DFT (PBEsol) run on BeZnTe2 (P-4m2, #115) finished: lowest zone-centre optic mode frequency (negative when imaginary) = 72.00 cm^-1, mean κ_lat (T = 300 K) = 21.36 W/(m K), κ_L perpendicular to c at 300 K = 22.44 W/(m K), c-axis lattice thermal conductivity at 300 K = 19.20 W/(m K), direction-averaged lattice contribution to the thermal conductivity at 300 K with every element isotopically pure = 23.21 W/(m K)
MACE-MPA-0 (machine-learned potential) run on SrCuSn3 (I4mm, #107) finished: lowest zone-centre optic mode frequency (negative when imaginary) = 47.85 cm^-1
DFT (PBEsol) run on SrAgSeCl (P4/nmm, #129) finished: lowest zone-centre optic mode frequency (negative when imaginary) = 38.21 cm^-1
HISS run on VGa3 (I4/mmm, #139) finished: lowest zone-centre optic mode frequency (negative when imaginary) = 137.2 cm^-1
GFN1-xTB (tight binding) run on PbSe2 (I4/mcm, #140), at 0.5 GPa finished: lowest zone-centre optic mode frequency (negative when imaginary) = 33.85 cm^-1
hybrid DFT (HSE06) run on YTiB4 (P6/mmm, #191) finished: lowest zone-centre optic mode frequency (negative when imaginary) = 227.5 cm^-1
DFT (r2SCAN) run on Lu4S3O4 (Amm2, #38) finished: lowest zone-centre optic mode frequency (negative when imaginary) = 82.81 cm^-1, average electronic part of the relative permittivity = 5.809, polarization-averaged long-wavelength refractive index = 2.410
DFT-LDA run on CrB-type ScSi (Cmcm, #63), -3% uniaxial strain parallel to [010] finished: lowest zone-centre optic mode frequency (negative when imaginary) = 199.3 cm^-1
Stillinger-Weber (force field) run on Cd2ZnSeTe2 (Imm2) finished: lowest zone-centre optic mode frequency (negative when imaginary) = 65.75 cm^-1
DFT (PBEsol) run on enargite-type Cu3PS4, biaxial ε_∥ = -1%, (010) plane finished: lowest zone-centre optic mode frequency (negative when imaginary) = 65.97 cm^-1
r²SCAN+D3(BJ) run on InSiTe2S (C2, #5), at 2 GPa finished: lowest zone-centre optic mode frequency (negative when imaginary) = 39.31 cm^-1
MACE-MPA-0 (machine-learned potential) run on orthorhombic Cu3Ge finished: lowest zone-centre optic mode frequency (negative when imaginary) = 83.67 cm^-1
DFT-LDA run on B2AsN (P-4m2, #115), biaxial ε_∥ = +1.5%, (001) plane finished: lowest zone-centre optic mode frequency (negative when imaginary) = 311.2 cm^-1
DFT (PBEsol) run on K2MgSnS4 (I-42m, #121), in the K2MgGeS4 lattice finished: lowest zone-centre optic mode frequency (negative when imaginary) = 94.84 cm^-1, average electronic part of the relative permittivity = 4.867, polarization-averaged long-wavelength refractive index = 2.206, n_e − n_o = 0.155
PET-OMAD-S (machine-learned potential) run on HfZrCTe (P-6m2, #187) finished: lowest zone-centre optic mode frequency (negative when imaginary) = 72.75 cm^-1
AM05 run on In4P2BiSb (P-4m2, #115) finished: lowest zone-centre optic mode frequency (negative when imaginary) = 27.06 cm^-1